DFT results

formula, system, functional, remark, result
R3m-phase InGaZnO4 doped on the Zn site at Hf/(Hf + Zn) = 25 at.% (3.1×10²¹ Hf atoms/cm³), "gallium and zinc occupying different crystal layers, neutral dopant superlattice, r2SCAN cell parameters of the undoped host, SOC excluded", TASK on r2SCAN geometries, not checked against measurements, "E_F − E_C (rigid-band approximation, undoped host at the same electron concentration) 2.621 eV; g(E_F) of the undoped host in the rigid-band model at equal electron concentration 5.4e+21 per eV per cm³"
SnO2 (P42/mnm) with F on 3.12% of the O sites (1.7×10²¹ cm⁻³), "periodic array of neutral dopants, at the undoped r2SCAN lattice, no spin-orbit coupling", LAK on r2SCAN geometries, not checked against measurements, Fermi energy measured from the bottom of the conduction band 1.515 eV
SiGe (space group F-43m) doped with 3.7×10²⁰ cm⁻³ P occupying 1.56% of the Ge sublattice, "long-range-ordered alloy, regularly spaced neutral dopants, constrained to the pristine r2SCAN cell, no SO coupling", DFT (r2SCAN), not checked against measurements, E_F − E_CBM of the pure host at equal electron concentration with a homogeneous compensating background charge 0.150 eV
c-Ge (Fd-3m) containing 1.4×10²¹ Sb atoms per cm³ on lattice sites (3.12 at.%), "periodic arrangement of neutral dopant atoms, undoped bulk r2SCAN cell dimensions, without spin-orbit coupling, E_CBM evaluated at L", TASK on r2SCAN geometries, not checked against measurements; the sampled k-points may miss some valleys, E_F − E_CBM of the pure host at equal electron concentration with a homogeneous compensating background charge 0.553 eV
R3m-phase InGaZnO4 doped on the Zn site at Ge/(Ge + Zn) = 11.1 at.% (1.4×10²¹ Ge atoms/cm³), "gallium and zinc occupying different crystal layers, neutral dopant superlattice, r2SCAN cell parameters of the undoped host, SOC excluded", HSE06 on r2SCAN geometries, not checked against measurements, Fermi energy measured from the bottom of the conduction band 1.978 eV
GaAs (space group F-43m) doped with 6.9×10²⁰ cm⁻³ Te occupying 3.12% of the As sublattice, "neutral dopants in a periodic supercell, undoped r2SCAN lattice parameters, without SOC", TASK on r2SCAN geometries, not checked against measurements, "E_F − E_C (rigid-band approximation, undoped host at the same electron concentration) 0.656 eV; g(E_F) of the undoped host in the rigid-band model at equal electron concentration 3.4e+21 per eV per cm³"
"heavily titanium-doped ZnO (P63mc, 2.78% of the zinc replaced, 1.2×10²¹ dopant atoms/cm³)", "neutral dopants in a periodic supercell, undoped r2SCAN lattice parameters, without SOC", TASK on r2SCAN geometries, "not checked against measurements; dopant states pin the Fermi level, so the carrier count is an estimate", "E_F − E_C (rigid-band approximation, undoped host at the same electron concentration) 1.482 eV; g(E_F) of the undoped host in the rigid-band model at equal electron concentration 2.7e+21 per eV per cm³"
R3m-phase InGaZnO4 doped on the Ga site at Ti/(Ti + Ga) = 11.1 at.% (1.4×10²¹ Ti atoms/cm³), "gallium and zinc occupying different crystal layers, neutral dopant superlattice, r2SCAN cell parameters of the undoped host, SOC excluded", TASK on r2SCAN geometries, "not checked against measurements; the band is ill-defined, so it's taken as rigid; dopant states pin the Fermi level, so the carrier count is an estimate", Fermi energy measured from the bottom of the conduction band 1.112 eV